Computed values

YPdSi (space group P63/mmc, #194)
functional: rev-vdW-DF2
formation energy: -0.9 eV/atom

Al2B4SbPAs4 (space group Cm, #8)
functional: PBEsol+D3(BJ)
remark: doubtful: it includes the strain energy of another functional's geometry
formation energy: 0.1 eV/atom

Ba4YSbSe8 (space group Cmmm)
functional: DFT (PBEsol)
formation energy: -1.4 eV/atom

TiNiSi-type TiPtGe
functional: HSE06 hybrid DFT
formation energy: -0.9 eV/atom